Computed values

GaAsHBr (space group P3m1) was studied in r²SCAN+rVV10, where its V/N equals 22.5 A^3/atom.